Calculated properties

amorphous La0.55Si0.45Ox
functional: r²SCAN
remark: a learned potential made the glass
static dielectric constant: 16.2

amorphous Zr-Hf-O (cation ratio Zr:Hf = 57:43)
functional: r²SCAN with HSE06's shift
remark: a learned potential made the glass
calculated Tauc optical gap: 5.13 eV
index of refraction at 633 nm: 2.168